Calculated properties

Compound; Symmetry; System; Functional; Remark; Result
CsFe3V2O10; R3; -; r²SCAN+U; -; "maximum atomic magnetic moment μ_max 3.85 Bohr magnetons; saturation magnetization 0.00 T; energy advantage of parallel spin alignment over the best alternative arrangement -182 meV per magnetic atom"
barium cobalt indium oxide BaCoInO₄; P2₁/m; -; r²SCAN+U; -; "crystallographic density Dx 5.59 g cm⁻³; formation energy ΔEcp relative to the most competing phases 49 meV atom⁻¹"
lithium zinc scandium sulfide LiZn₂ScS₄; R-3m; -; r²SCAN; -; ΔEf -1.45 eV atom⁻¹
technetium nickel boride TcNi₂B₂; C2/m; -; r²SCAN; -; magnetic moment per atom 0.00 μ_B/atom
barium yttrium indium silicide BaY₃InSi₂; Pmmm; -; r²SCAN; -; calculated energy band gap 0.00 eV
SiB2O5; Ama2; -; r²SCAN+rVV10; -; calculated energy band gap 6.41 eV
zirconium oxide Zr₃O; P6₃22; (10-10) surface plane; r²SCAN; -; surface energy 1.89 J m-2
rubidium cobalt oxide RbCoO₂; C2/c; -; r²SCAN+U; -; magnetic moment per atom 0.20 μ_B/atom
KLaSi; P21/m; -; r²SCAN; the magnetic order is undecided; "maximum atomic magnetic moment μ_max 0.16 Bohr magnetons; saturation magnetization 0.01 T; magnitude of the spin polarization at the Fermi level 1 %; energy advantage of parallel spin alignment over the best alternative arrangement 1 meV per magnetic atom"
Cs₄SiTe₄; P-43m; -; r²SCAN; -; magnetic moment per atom 0.00 μ_B/atom
trisodium borate; Cmcm; -; r²SCAN; -; calculated energy band gap 3.19 eV
intermetallic Ni₄Pd; R-3m; (01-15) surface plane; r²SCAN+rVV10; -; surface energy 1.99 J m-2
intermetallic Ni₂Cu₃Bi₃; P4/mmm; -; r²SCAN+rVV10; -; magnetic moment per atom 0.00 μ_B/atom
ScGe₃N₅; P2₁/m; -; r²SCAN; -; "crystallographic density Dx 4.97 g cm⁻³; formation energy ΔEcp relative to the most competing phases 52 meV atom⁻¹; cohesion energy 4.96 eV atom⁻¹"
cobalt copper arsenide CoCu₂As₄; P2/c; ISPIN = 1; r²SCAN+rVV10; -; ΔEf 0.06 eV atom⁻¹
Tm4OsTe; Pnma; -; r²SCAN; -; bulk modulus B 64 GPa
GdRuO4; Pca21; (112) surface; r²SCAN; may be polar; surface energy 1.24 J m-2
manganese aluminum silicide MnAlSi₂; Cmcm; -; r²SCAN; -; ΔEf -0.03 eV atom⁻¹
yttrium germanide Y₃Ge; Pnma; -; r²SCAN; the magnetic order is undecided; magnetic moment per atom 0.28 μ_B/atom
intermetallic TiZnSn₆; Fm-3m; -; r²SCAN; -; "maximum atomic magnetic moment μ_max 1.45 Bohr magnetons; saturation magnetization 0.00 T; magnitude of the spin polarization at the Fermi level 0.00 %; energy advantage of parallel spin alignment over the best alternative arrangement -52 meV per magnetic atom"
lanthanum copper aluminum oxide La₂CuAlO₆; R-3; -; r²SCAN+U; -; ΔEf -2.94 eV atom⁻¹
strontium titanium indium silicide SrTiInSi₂; P4₂/mmc; -; r²SCAN; -; ΔEf -0.38 eV atom⁻¹
CuBe4N3; R-3m; -; r²SCAN; -; ΔEf -0.92 eV atom⁻¹
gold sulfide Au₄S; P-1; -; r²SCAN+rVV10; -; "crystallographic density Dx 14.09 g cm⁻³; formation energy ΔEcp relative to the most competing phases 34 meV atom⁻¹; cohesion energy 3.67 eV atom⁻¹; Fermi-level density of states 0.18 per eV per atom"